Calculated properties

ScAg2, (001) film, about 14 Å thick, with Zn for the outermost Ag | LDA | density of states within about 0.2 eV of the Fermi level 0.763 states/eV per atom